Calculated properties

| formula | symmetry | case | theory | remark | result | observed |
|---|---|---|---|---|---|---|
| TiZrHf2O8 | #160 | - | r2SCAN+D3(BJ)-ATM | - | calculated band gap 2.3 eV | - |
| tin selenide | #225 | same cell size and shape as GeSe | GGA-PBEsol | - | shear modulus (Hill average) 40.19 GPa; Young's modulus (Hill average) 108.7 GPa; elastic constant C11 311.3 GPa; elastic constant C12 28.62 GPa; elastic constant C44 10.91 GPa; Poisson's ratio (Hill average) 0.352 | unstrained SnSe (α, Pnma): shear modulus = 16 GPa, Young's modulus = 39 GPa, Poisson's ratio = 0.22 |
| CoNiIn2 | P4/mmm | -2.4% biaxial strain in the (001) plane | r2SCAN meta-GGA | doubtful | energy relative to the unstrained cell 10.13 meV/atom; mean in-plane stress, positive in tension -4.511 GPa | - |
| Zr2Ta3C2N3 | I4mm | - | MACE-MPA-0 (machine-learned potential) | - | shear modulus (Hill average) 111.4 GPa; Young's modulus (Hill average) 298.7 GPa; elastic constant C11 514.7 GPa; elastic constant C12 282.0 GPa; elastic constant C13 171.4 GPa; elastic constant C33 529.8 GPa | - |
| mercury telluride | #194 | - | DFT-LDA | doubtful | density of states within about 0.2 eV of the Fermi level 0.402 states/eV per atom | - |
| 1T-hafnium diselenide | #164 | under biaxial strain of -1.5% in the (0001) plane | CHGNet 0.3.0+D3(BJ) (machine-learned potential) | - | lowest optical phonon at the zone centre (negative if imaginary) 87.36 cm⁻¹ | - |
| SnZrSe4 | #164 | under biaxial strain of -1% in the (0001) plane | PBE0 | - | calculated band gap 1.5 eV | - |
| GeSb2Se4 | #119 | under 1 GPa | GGA-PBEsol | - | volume 25 Å³/atom | - |
| NbTiO4 | #4 | - | MACE-MPA-0 (machine-learned potential) | without LO-TO splitting | highest zone-center phonon 546 cm-1 | - |
| VTaO5 | #107 | - | GGA-PBEsol | - | formation energy -2.4 eV/atom | - |
| FeRuBi2O6 | #25 | - | r2SCAN meta-GGA | doubtful | density of states within about 0.2 eV of the Fermi level 0.349 states/eV per atom; spin polarisation near the Fermi level -63.91 %; largest spin moment on one atom 3.770 μB | - |
| AlGaIn2O4 | #162 | - | optB88-vdW | doubtful: it includes the strain energy of another functional's geometry | energy relative to the P-3m1 order -4.073 meV/atom | - |
| MgPbS2 | #166 | - | MACE-MPA-0 (machine-learned potential) | - | elastic constant C44 40.56 GPa; Poisson's ratio (Hill average) 0.274; longitudinal speed of sound in a polycrystal 4.310 km/s; transverse speed of sound in a polycrystal 2.406 km/s; elastic Debye temperature 283.1 K | - |
| Bi2Sn6AuNi | #5 | - | GGA-PBE | doubtful: it includes the strain energy of another functional's geometry | formation energy 0.0 eV/atom | - |
| PtSnS4 | #10 | - | PBE+D3(BJ) | - | lowest optical phonon at the zone centre (negative if imaginary) 100.7 cm⁻¹ | - |
| GaInSe2 | #123 | under biaxial strain of +4.5% in the (001) plane | vdW-DF-cx | - | volume 24 Å³/atom | - |